Calculated properties

With LDA, we obtain for LuScSiGeO7 (P1) (remark: doubtful: it includes the strain energy of another functional's geometry) a mixing enthalpy with respect to C2 LuScSi2O7 and C2 LuScGe2O7 of 8.157 meV/atom.